Computed values

* HgCdMgSe<sub>3</sub> (P3m1): LDA bulk modulus 56 GPa
* Co<sub>3</sub>Ge<sub>2</sub> (P-6m2): PBEsol bulk modulus 190 GPa